{"compound": "clean amorphous InGaZnO4", "system": "surface Zn atom (bonded to 3 O; 1.7 Å below the adsorbate-free surface's top heavy atom) beside intact adsorbed SiMe3(NHSiMe3), adsorption density 0.86 nm⁻²", "method": "PBEsol ΔSCF on r²SCAN+rVV10 geometries", "remark": "its lab check passed, but had no case like this; one small patch, and a learned potential made the glass; a bond of the surface opens", "Zn 2p3/2 binding energy shift relative to the substrate peak [eV]": 0.87}